DFT results

clean TiN(100) versus NH$_2$/NH-terminated amorphous Si$_3$N$_4$ (4.3 and 4.3 nm⁻², respectively), initial uptake of RuO4 with no inhibitor, precursor pressure at the surface 10 Pa; transition-state theory on rev-vdW-DF2//r2SCAN+rVV10 (no better than guessing on published processes) (remark: this method missed its lab check on sticking probabilities; first steps on ideal surfaces, not a film's selectivity; one patch of a glass that a learned potential made; the limits are for a further step that takes 1 s or no time; the slab has a lower form; this approach missed its lab check on selectivity; uptake on TiN(100) may be too high); lower bound of log10 of the TiN(100)-to-Si$_3$N$_4$ uptake-rate ratio at 350 °C 7.8; upper limit of log10 of the uptake rate on TiN(100) over that on Si$_3$N$_4$ at 350 °C 10.1